Computed values

| crystal | symmetry | theory | result |
|---|---|---|---|
| InRu₅Zr₂B₂ | P4/mbm, tetragonal | r2SCAN | mean Bader basin volume V_Bader of Zr 12.7 Å^3; mean Bader basin volume V_Bader of Ru 16.7 Å^3; mean Bader basin volume V_Bader of In 15.3 Å^3; mean Bader basin volume V_Bader of B 7.8 Å^3 |
| C15H7NO3 | P21 | r²SCAN+rVV10 | mean Bader basin volume V_Bader of C 9.4 Å^3; mean Bader basin volume V_Bader of H 5.5 Å^3; mean Bader basin volume V_Bader of O 18.0 Å^3; mean Bader basin volume V_Bader of N 14.0 Å^3 |
| TiSeS | P2/m, monoclinic | r²SCAN+rVV10 | mean Bader basin volume V_Bader of Ti 9.1 Å^3; mean Bader basin volume V_Bader of Se 27.9 Å^3; mean Bader basin volume V_Bader of S 25.2 Å^3 |
| Pd₃NiY₄ | Pm, monoclinic | r2SCAN | mean Bader basin volume V_Bader of Y 16.4 Å^3; mean Bader basin volume V_Bader of Ni 24.2 Å^3; mean Bader basin volume V_Bader of Pd 28.0 Å^3 |
| ordered BaIn₀.₅Al₃.₅ | P4̄m2, tetragonal | r2SCAN | mean Bader basin volume V_Bader of Ba 27.1 Å^3; mean Bader basin volume V_Bader of In 29.7 Å^3; mean Bader basin volume V_Bader of Al 22.9 Å^3 |
| In₂Ti₆H | Fm3̄m, cubic | r2SCAN | mean Bader basin volume V_Bader of Ti 14.2 Å^3; mean Bader basin volume V_Bader of In 26.9 Å^3; mean Bader basin volume V_Bader of H 6.0 Å^3 |
| In₂Pd₃P | Cmcm, orthorhombic | r2SCAN | mean Bader basin volume V_Bader of Pd 18.2 Å^3; mean Bader basin volume V_Bader of In 18.9 Å^3; mean Bader basin volume V_Bader of P 15.1 Å^3 |
| NaRh2O4 | Pnma | r2SCAN | mean Bader basin volume V_Bader of Na 7.3 Å^3; mean Bader basin volume V_Bader of Rh 11.4 Å^3; mean Bader basin volume V_Bader of O 10.8 Å^3 |
| Rh₉YCa₂ | R3̄m, rhombohedral | r2SCAN | mean Bader basin volume V_Bader of Ca 12.7 Å^3; mean Bader basin volume V_Bader of Y 14.8 Å^3; mean Bader basin volume V_Bader of Rh 18.4 Å^3 |
| Bi₂AuPt₇Sb₂ | I4/mmm, tetragonal | r2SCAN | mean Bader basin volume V_Bader of Pt 20.3 Å^3; mean Bader basin volume V_Bader of Au 16.1 Å^3; mean Bader basin volume V_Bader of Bi 24.4 Å^3; mean Bader basin volume V_Bader of Sb 23.2 Å^3 |
| CaZrGeO5 | C2/c | r2SCAN | mean Bader basin volume V_Bader of Ca 12.7 Å^3; mean Bader basin volume V_Bader of Zr 9.9 Å^3; mean Bader basin volume V_Bader of Ge 7.9 Å^3; mean Bader basin volume V_Bader of O 15.3 Å^3 |
| Na3In2(PO4)3 | C2/c | r2SCAN | mean Bader basin volume V_Bader of Na 8.8 Å^3; mean Bader basin volume V_Bader of In 11.5 Å^3; mean Bader basin volume V_Bader of P 2.8 Å^3; mean Bader basin volume V_Bader of O 15.2 Å^3 |
| Zn₄CaGe₃ | P4/mmm, tetragonal | r2SCAN | mean Bader basin volume V_Bader of Ca 14.6 Å^3; mean Bader basin volume V_Bader of Zn 16.0 Å^3; mean Bader basin volume V_Bader of Ge 23.4 Å^3 |
| ErTl | Pm-3m | r2SCAN | mean Bader basin volume V_Bader of Er 18.9 Å^3; mean Bader basin volume V_Bader of Tl 33.3 Å^3 |
| Ga₃Ru₂Ni | P4/mmm, tetragonal | r2SCAN | mean Bader basin volume V_Bader of Ni 12.3 Å^3; mean Bader basin volume V_Bader of Ru 16.1 Å^3; mean Bader basin volume V_Bader of Ga 11.2 Å^3 |
| Zr2ZnGa2 | Fdd2 | r2SCAN | mean Bader basin volume V_Bader of Zr 16.2 Å^3; mean Bader basin volume V_Bader of Zn 17.2 Å^3; mean Bader basin volume V_Bader of Ga 19.8 Å^3 |
| AuKBr₂ | R3̄m, rhombohedral | r²SCAN+rVV10 | mean Bader basin volume V_Bader of K 22.1 Å^3; mean Bader basin volume V_Bader of Au 38.6 Å^3; mean Bader basin volume V_Bader of Br 41.6 Å^3 |
| RaLi₄N₂ | I4₁/amd, tetragonal | r2SCAN | mean Bader basin volume V_Bader of Li 3.7 Å^3; mean Bader basin volume V_Bader of Ra 33.0 Å^3; mean Bader basin volume V_Bader of N 30.1 Å^3 |
| Ca2Zn(PO4)2·2H2O | P-1 | r2SCAN | mean Bader basin volume V_Bader of Ca 11.8 Å^3; mean Bader basin volume V_Bader of Zn 8.8 Å^3; mean Bader basin volume V_Bader of H 1.2 Å^3; mean Bader basin volume V_Bader of P 2.8 Å^3; mean Bader basin volume V_Bader of O 14.2 Å^3 |
| ZnNi₄Si | C2/m, monoclinic | r2SCAN | mean Bader basin volume V_Bader of Ni 11.2 Å^3; mean Bader basin volume V_Bader of Zn 10.9 Å^3; mean Bader basin volume V_Bader of Si 9.9 Å^3 |
| K₃FeS₃O₁₂ | R3̄, rhombohedral | r²SCAN+U | mean Bader basin volume V_Bader of K 20.5 Å^3; mean Bader basin volume V_Bader of Fe 7.6 Å^3; mean Bader basin volume V_Bader of S 3.6 Å^3; mean Bader basin volume V_Bader of O 16.6 Å^3 |
| Al₃PtHf₂ | P6₃/mmc, hexagonal | r2SCAN | mean Bader basin volume V_Bader of Hf 16.2 Å^3; mean Bader basin volume V_Bader of Pt 31.6 Å^3; mean Bader basin volume V_Bader of Al 12.2 Å^3 |
| VSrTeO₆ | P3̄1c, trigonal | r2SCAN | mean Bader basin volume V_Bader of Sr 17.8 Å^3; mean Bader basin volume V_Bader of V 6.9 Å^3; mean Bader basin volume V_Bader of Te 8.7 Å^3; mean Bader basin volume V_Bader of O 15.0 Å^3 |
| Pd₃RuSc₁₀ | P6₃/mmc, hexagonal | r2SCAN | mean Bader basin volume V_Bader of Sc 14.8 Å^3; mean Bader basin volume V_Bader of Ru 34.2 Å^3; mean Bader basin volume V_Bader of Pd 31.9 Å^3 |